Calculations on intermetallic Ba3In8Sn3 [Immm, orthorhombic] with r2SCAN yield an electrons per atom (filled shells, Sn 5s) of 1.6, a band centre from the Fermi level (filled shells, Sn 5s) of -6.76 eV, an electrons per atom (filled shells, Sn 5p) of 2.6 and a band centre from the Fermi level (filled shells, Sn 5p) of -2.63 eV.
With r2SCAN, we obtain for intermetallic Mn3Fe5 [Pmm2, orthorhombic] a mean Bader basin volume (Mn) of 12.4 Å³ and a mean Bader basin volume (Fe) of 12.5 Å³.
Calculations on intermetallic Fe2Al [Immm, orthorhombic] with r2SCAN yield a magnetisation of 1.54 T and a spin polarisation at Fermi level of -13 %.
With r2SCAN+rVV10, we obtain for Fr2CrVS4 [Fddd] an energy above hull of 67 meV/atom, a density of 4.56 g/cm³ and a formation energy with spin-orbit coupling of -1.222 eV/atom.
With r2SCAN, we obtain for lanthanum ruthenium carbide (La2RuC4) [Ibam, orthorhombic] an elastic constant (C11) of 241 GPa, an elastic constant (C12) of 121 GPa, an elastic constant (C13) of 71.7 GPa, an elastic constant (C22) of 173 GPa, an elastic constant (C23) of 55.0 GPa and an elastic constant (C33) of 271 GPa.
With r2SCAN, we obtain for intermetallic LaY2Ni9 [R-3m, rhombohedral] a nearest neighbours (Ni–Ni) of 2.46 Å, a nearest neighbours (Y–Ni) of 2.85 Å and a nearest neighbours (La–Ni) of 2.88 Å.
Calculations on Ag2(SH)Cl [P4mm] with r2SCAN+rVV10 yield a nearest neighbours (H–S) of 1.34 Å, a nearest neighbours (Ag–S) of 2.49 Å and a nearest neighbours (Ag–Cl) of 2.88 Å.
Calculations on intermetallic La4Mg3Al [R-3m, rhombohedral] with r2SCAN yield a bulk modulus of 37 GPa.
Calculations on Pb2SICl [P3m1] with r2SCAN+rVV10 shifted to the HSE06 gap yield a computed onset above band gap of 0.49 eV, an onset of direct absorption at 10 per μm of 3.27 eV, a direct absorption at 589 nm of 0.00 per μm and an efficiency of an ideal solar cell 0.5 μm thick by direct absorption of 5.3 %.
With r2SCAN, we obtain for intermetallic SrPt3In3 [Pmmn, orthorhombic] a resistivity times mean free path along worst axis of 27.7 ×10⁻¹⁶ Ω m².
With r2SCAN, we obtain for potassium samarium iridium oxide (K2Sm2IrO7) [R-3c, rhombohedral] a mean Bader charge (K) of 0.84 e, a mean Bader charge (Sm) of 2.18 e, a mean Bader charge (Ir) of 2.22 e and a mean Bader charge (O) of -1.18 e.
With r2SCAN, we obtain for intermetallic EuCo2Ga8 [Pbam, orthorhombic] an electrons per atom (filled shells, Eu 5d) of 2.0, a band centre from the Fermi level (filled shells, Eu 5d) of -3.69 eV, an electrons per atom (filled shells, Eu 4f) of 6.8, a band centre from the Fermi level (filled shells, Eu 4f) of -0.52 eV, an electrons per atom (filled shells, Co 3d) of 8.0 and a band centre from the Fermi level (filled shells, Co 3d) of -1.95 eV.